Simulation summary

Within hybrid DFT (HSE06), LiNbIrTl (F-43m) is found to have a computed smallest direct gap of 1.576 eV and a hole conductivity effective mass (directional harmonic mean) of 0.305 mₑ.